Computed values

At the r2SCAN+rVV10 and HSE06 level, C14H10MnN6Ni in C2/m (remark: has imaginary modes) shows a total (electronic + ionic) dielectric constant of 3.6.
At the r2SCAN + spin-orbit coupling level, holes in BaF4 in P21/m shows a max. power factor/τ (T = 300 K) of 79 ×10¹⁰ W/(m K² s), a max. power factor/τ (T = 600 K) of 100 ×10¹⁰ W/(m K² s) and a max. power factor/τ (T = 900 K) of 100 ×10¹⁰ W/(m K² s).
According to DFT-r2SCAN, monoclinic AsO₄V in P2₁/c (T/K = 300) has an upper cut-off frequency enclosing 50% of the integrated spectral thermal conductivity κ(ω) of 103 1/cm and an upper cut-off frequency enclosing 90% of the integrated spectral thermal conductivity κ(ω) of 392 1/cm.
At the DFT-r2SCAN level, orthorhombic magnesium phosphide (MgP₂) in Pna2₁ (T/K = 600) shows a grain-interior phonon thermal conductivity parallel to a at 100 nm grain size of 2.8 W/(m K), a b-axis lattice thermal conductivity of a single 100 nm grain of 3.2 W/(m K) and a lattice thermal conductivity κL of an individual 100 nm crystallite along the c axis of 4.1 W/(m K).